We ran SOGGA on RuRhPtAl (F-43m) (remark: without LO-TO splitting) and found that its highest-frequency Γ mode without LO–TO splitting is 276 cm-1.
We ran HSE06+D3(BJ) on C28H16S2 (P21/c, No. 14) (remark: without LO-TO splitting) and found that its highest-frequency Γ mode without LO–TO splitting is 3285 cm-1.
When RbCuAg2Se2 (C2/m, No. 12) is calculated with r2SCAN+D3(BJ)-ATM (remark: without LO-TO splitting), the highest-frequency Γ mode without LO–TO splitting is 318 cm-1.
We ran SevenNet-l3i5 (machine-learned potential) on Y3TaCo8 (R3m) (remark: without LO-TO splitting) and found that its highest-frequency Γ mode without LO–TO splitting is 263 cm-1.
When SrIn2S4 (I422) is calculated with LDA (remark: without LO-TO splitting), the highest-frequency Γ mode without LO–TO splitting is 356 cm-1.
We ran PET-MAD-S 1.6 (machine-learned potential) on Ba2GaSb2 (Cmc21) (remark: without LO-TO splitting) and found that its highest-frequency Γ mode without LO–TO splitting is 158 cm-1.
When LaPtGe2Si (I4mm, No. 107) is calculated with HSE06 (remark: without LO-TO splitting), the highest-frequency Γ mode without LO–TO splitting is 363 cm-1.
When urea phase IV (CH4N2O) (at 1 GPa) is calculated with PBEsol+D3(BJ) (remark: without LO-TO splitting), the highest-frequency Γ mode without LO–TO splitting is 3443 cm-1.
When TaCo4Au (F-43m) is calculated with EAM (force field) (remark: without LO-TO splitting), the highest-frequency Γ mode without LO–TO splitting is 415 cm-1.
We ran PET-OMat-S (machine-learned potential) on Sb2GaP2As (Imm2, No. 44) (remark: without LO-TO splitting) and found that its highest-frequency Γ mode without LO–TO splitting is 306 cm-1.
We ran r2SCAN+D3(BJ) on C18H10F2N2O4 (P-1) (at 3 GPa) (remark: without LO-TO splitting) and found that its highest-frequency Γ mode without LO–TO splitting is 3300 cm-1.
We ran PET-MAD-S 1.6 (machine-learned potential) on NaAlAs (C2/m, No. 12) (remark: without LO-TO splitting) and found that its highest-frequency Γ mode without LO–TO splitting is 370 cm-1.
When Mn4Pd5 (I4/mmm) is calculated with PET-OMat-S (machine-learned potential) (remark: not the ground state; without LO-TO splitting), the highest-frequency Γ mode without LO–TO splitting is 234 cm-1.
We ran HSE06 on Ag6HgGa (P4/mmm, No. 123) (remark: without LO-TO splitting) and found that its highest-frequency Γ mode without LO–TO splitting is 149 cm-1.
We ran PET-OMat-S (machine-learned potential) on CeAu2Sn2 (I4/mmm, No. 139) (remark: doubtful: it relaxed to a cell whose proportions differ from the given one's by over 8%; without LO-TO splitting) and found that its highest-frequency Γ mode without LO–TO splitting is 191 cm-1.
When Co2CuAl4 (C2/m, No. 12) is calculated with PBEsol (remark: without LO-TO splitting), the highest-frequency Γ mode without LO–TO splitting is 365 cm-1.
We ran EAM (force field) on TiCoPtAl (P4222) (remark: without LO-TO splitting) and found that its highest-frequency Γ mode without LO–TO splitting is 328 cm-1.
We ran PBEsol on TiCo7 (P-6m2, No. 187) (remark: doubtful; without LO-TO splitting) and found that its highest-frequency Γ mode without LO–TO splitting is 306 cm-1.
When SrPb2Te3 (P-3m1, No. 164) is calculated with vdW-DF2 (remark: without LO-TO splitting), the highest-frequency Γ mode without LO–TO splitting is 131 cm-1.
We ran PET-OMat-S (machine-learned potential) on Ga4Al3P4As3 (Imm2, No. 44) (remark: without LO-TO splitting) and found that its highest-frequency Γ mode without LO–TO splitting is 441 cm-1.
We ran SG4 on K2SiS3 (C2/m) (remark: without LO-TO splitting) and found that its highest-frequency Γ mode without LO–TO splitting is 580 cm-1.
We ran PBEsol on MgSnB4 (P6/mmm, No. 191) (remark: without LO-TO splitting) and found that its highest-frequency Γ mode without LO–TO splitting is 599 cm-1.
When Ni2CoCuSn4 (P-3m1, No. 164) is calculated with MACE-MPA-0 (machine-learned potential) (remark: without LO-TO splitting), the highest-frequency Γ mode without LO–TO splitting is 217 cm-1.
We ran PET-OMAD-S (machine-learned potential) on RbMgP (P4/nmm, No. 129) (remark: without LO-TO splitting) and found that its highest-frequency Γ mode without LO–TO splitting is 328 cm-1.